Calculated properties

ordered SrZnSi$_{0.5}$Ge$_{0.5}$ (P$\bar{6}$m2) | PET-OMat-S (machine-learned potential) | lowest optical phonon at the zone centre (negative if imaginary): 73.24 cm⁻¹
Al2 Co1 Cu2 Nb1 (Pmma) | SevenNet-0 (machine-learned potential) | lowest optical phonon at the zone centre (negative if imaginary): -44.84 cm⁻¹
Ag2 Au1 In1 Sc4 (R$\bar{3}$m) | hybrid DFT (HSE06) | lowest optical phonon at the zone centre (negative if imaginary): 38.98 cm⁻¹
Ti2RuNi2Al5 (P4/mmm) | DFT (PBEsol) | lowest optical phonon at the zone centre (negative if imaginary): 94.26 cm⁻¹